DFT results

monoclinic TaW₂N₃ (No. 8) was studied in DFT (PBEsol), where its average volume per atom equals 10.2 Å³ per atom.
Within rVV10, trigonal Hf₃SSe₂Te₃ (No. 156) (-3% isotropic strain within the (0001) plane) (remark: without LO-TO splitting) is found to have an ω_max(Γ) of 288 cm-1.